DFT results

| Compound | Symmetry | Functional | Result |
|---|---|---|---|
| Al9Pd2Y | I41/amd | DFT-r2SCAN | nearest neighbours (Pd–Al) 2.60 Å; nearest neighbours (Y–Al) 3.31 Å |
| InCu2Mg | P63/mmc | DFT-r2SCAN | nearest neighbours (Cu–Cu) 2.51 Å; nearest neighbours (Cu–In) 2.63 Å; nearest neighbours (Mg–Cu) 2.73 Å |
| Ga3Rh4Y | R-3m | DFT-r2SCAN | nearest neighbours (Rh–Ga) 2.46 Å; nearest neighbours (Y–Rh) 2.79 Å |
| Sr2Ir3PtSi4 | P-4m2 | DFT-r2SCAN | nearest neighbours (Ir–Si) 2.43 Å; nearest neighbours (Pt–Si) 2.47 Å; nearest neighbours (Sr–Ir) 3.19 Å |
| IrRuNi2 | Cm | DFT-r2SCAN | nearest neighbours (Ni–Ru) 2.53 Å; nearest neighbours (Ni–Ir) 2.54 Å |
| ZrFeKSe3 | P21/m | r2SCAN+rVV10 | nearest neighbours (Fe–Se) 2.42 Å; nearest neighbours (Zr–Se) 2.70 Å; nearest neighbours (K–Se) 3.23 Å |
| MnW3B3 | Cmcm | DFT-r2SCAN | nearest neighbours (B–B) 1.87 Å; nearest neighbours (Mn–B) 2.11 Å; nearest neighbours (W–B) 2.32 Å |
| Ga2ZnBaGe | Imm2 | DFT-r2SCAN | nearest neighbours (Ga–Ge) 2.59 Å; nearest neighbours (Ga–Ga) 2.62 Å; nearest neighbours (Zn–Ga) 2.62 Å; nearest neighbours (Ba–Ge) 3.46 Å |
| Rh6MoTa | P4/mmm | DFT-r2SCAN | nearest neighbours (Rh–Rh) 2.68 Å; nearest neighbours (Mo–Rh) 2.70 Å; nearest neighbours (Ta–Rh) 2.72 Å |
| ScCo2P2 | P-3m1 | DFT-r2SCAN | nearest neighbours (Co–P) 2.17 Å; nearest neighbours (Sc–P) 2.68 Å |
| PuSr2O4 | Pbam | r2SCAN+U | nearest neighbours (Pu–O) 2.17 Å; nearest neighbours (Sr–O) 2.49 Å |
| Tl3PbMn2Cl9 | P-3m1 | r2SCAN+U+rVV10 | nearest neighbours (Mn–Cl) 2.45 Å; nearest neighbours (Pb–Cl) 2.81 Å; nearest neighbours (Tl–Cl) 3.29 Å |
| Mn2K3Br2F5 | I4/mmm | r2SCAN+U | nearest neighbours (Mn–F) 2.07 Å; nearest neighbours (Mn–Br) 2.66 Å; nearest neighbours (K–F) 2.92 Å |
| Ga2PdBr4Cl4 | C2/m | r2SCAN+rVV10 | nearest neighbours (Ga–Cl) 2.13 Å; nearest neighbours (Ga–Br) 2.41 Å; nearest neighbours (Pd–Br) 2.46 Å |
| Ag5MgY2 | I4/mmm | DFT-r2SCAN | nearest neighbours (Ag–Ag) 2.90 Å; nearest neighbours (Mg–Ag) 2.90 Å; nearest neighbours (Y–Ag) 3.04 Å |
| VCdTlBr6 | C2 | r2SCAN+U+rVV10 | nearest neighbours (V–Br) 2.54 Å; nearest neighbours (Cd–Br) 2.75 Å; nearest neighbours (Tl–Br) 3.23 Å |
| Ni2Ba2FrF9 | R3m | r2SCAN+U | nearest neighbours (Ni–F) 1.96 Å; nearest neighbours (Ba–F) 2.74 Å; nearest neighbours (Fr–F) 2.97 Å |
| tetragonal CuZr2 | - | DFT-r2SCAN | nearest neighbours (Zr–Cu) 2.85 Å |
| AlAmTeO6 | P-31c | DFT-r2SCAN | nearest neighbours (Al–O) 1.91 Å; nearest neighbours (Te–O) 1.93 Å; nearest neighbours (Am–O) 2.40 Å |
| Sc3Br7Cl | Cm | r2SCAN+rVV10 | nearest neighbours (Sc–Cl) 2.60 Å; nearest neighbours (Sc–Br) 2.64 Å |
| URb3Cl6 | P21/c | r2SCAN+U | nearest neighbours (U–Cl) 2.77 Å; nearest neighbours (Rb–Cl) 3.20 Å |
| AlScCa2O | P4/mmm | DFT-r2SCAN | nearest neighbours (Sc–O) 2.26 Å; nearest neighbours (Ca–O) 2.36 Å; nearest neighbours (Ca–Al) 3.27 Å |
| PtLa3Si2 | Pnma | DFT-r2SCAN | nearest neighbours (Pt–Si) 2.59 Å; nearest neighbours (La–Pt) 3.03 Å |
| GaSnBrCl4 | C2/m | r2SCAN+rVV10 | nearest neighbours (Ga–Cl) 2.17 Å; nearest neighbours (Sn–Br) 2.72 Å |